First-principles data

With r2SCAN+rVV10, we obtain for an As atom (bonded to 3 Pd of the surface) of reacted AsH3 (split into As (on Pd) and 3 × H (on Pd)) on clean Pd(111) (surface coverage 0.95 nm⁻²) (remark: other products may be lower) a smallest r(As–Pd) to a substrate atom of 2.32 Å, a maximum bond length r<sub>max</sub>(As–Pd_surf) of 2.35 Å and a height above the topmost non-hydrogen atom of the adsorbate-free surface of 1.7 Å.